We ran HSE06 on the (10-11) surface of ilmenite-type MgGeO3 (R-3) (ending in O over Ge, from the bulk band edges) and found that its ionization potential is 9.7 eV.